Task: estimate the r²SCAN on HSE06 geometries result for the hafnium–hafnium complex (Hf_Y–Hf_Y) in bixbyite O3Y2 (charge -1, spin 1/2, on the Y site with 6 O at a mean 2.28 Å and the Y site with 6 O at a mean 2.28 Å, about C1 symmetry, nucleus: Y with 6 O at 2.27 to 2.39 Å, with the most spin) (remark: hardly checked against measurements for such a metal; the orbital term is left out, and may be large; the isotropic part lacks core polarization).
Answer: isotropic ⁸⁹Y hyperfine coupling a -33.9 MHz and axial ⁸⁹Y hyperfine coupling b (A∥ = a + 2b) -4.09 MHz